Calculated properties

With rev-vdW-DF2//r2SCAN+rVV10, we obtain for OH-covered am-SiO2 in a rearranged geometry, with 1.4 × 10¹⁴ OH/cm² replaced by F (A = 1.45 nm² per surface cell) (remark: one patch of a glass that a learned potential made) a shift of the vacuum level from the unmodified surface (against the potential deep in the slab) of 0.38 eV.
With HSE06 hybrid DFT, we obtain for N occupying the oxygen site in a-InGaZnO4 (mean of 4 sites, coordination of the replaced O: 3 In + 1 Zn) (remark: a learned potential made the glass; not checked against measurements, and a related check on crystals missed) a reaction energy of filling the O vacancy (negative if favourable) (from ½N2, charge 0 when empty and -1 when filled, Fermi level at the conduction band minimum) of 0.45 eV and a reaction energy of filling the O vacancy (negative if favourable) (from ½N2, charge +2 when empty and -1 when filled, Fermi level at the conduction band minimum) of -0.50 eV.